Calculated properties

Calculations on triclinic CaAsSe3 (P1) with r2SCAN+rVV10 yield an electron band mass of 0.59 m0. With r2SCAN+rVV10, we obtain for orthorhombic CsCoNpS3 (Cmcm) an electron band mass of 1.70 m0. Calculations on orthorhombic Ni3O4 (Cmmm) with r2SCAN+U yield an electron band mass of 0.88 m0. Calculations on C28H26N4O10S2 (P-1) with r2SCAN+rVV10 yield an electron band mass of 12.00 m0. Calculations on C4H2P2OCl4 (P-421m) with r2SCAN+rVV10 yield an electron band mass of 6.60 m0. With r2SCAN+rVV10, we obtain for triclinic PdSeICl (P-1) an electron band mass of 0.73 m0. Calculations on monoclinic CoAsO4 (C2/m) with r2SCAN+U+rVV10 yield an electron band mass of 1.30 m0. With r2SCAN, we obtain for Li2AgZnF6 (P1) an electron band mass of 28.00 m0. With r2SCAN+rVV10, we obtain for tetragonal ZnInAlSe4 (I-4) an electron band mass of 0.20 m0. With r2SCAN, we obtain for orthorhombic BaSr2IrO5 (Immm) an electron band mass of 1.50 m0. Calculations on TiFe3Si2 (P-3m1) with r2SCAN yield an electron band mass of 2.40 m0. With r2SCAN+U, we obtain for PbMoF5 (C2/c) an electron band mass of 0.97 m0. Calculations on CoInTiS3 (P21/m) with r2SCAN yield an electron band mass of 1.90 m0. With r2SCAN, we obtain for rhombohedral Al4B6O15 (R3) an electron band mass of 0.62 m0. With r2SCAN+rVV10, we obtain for monoclinic KBrCl6 (C2/m) an electron band mass of 0.91 m0. With r2SCAN, we obtain for BiCuNiSe3 (P212121) an electron band mass of 0.46 m0.